- NbTaN (P4/nmm), -2% biaxial strain in the (110) plane: DFT-PBEsol cell length a 3.113 Å, cell parameter along the c axis 7.753 Å, ρ 12.73 g/cm³, ⟨d_NN⟩ 2.170 Å, minimum first-shell distance around Nb 2.171 Å, distance from Nb to its farthest first-shell neighbor 2.171 Å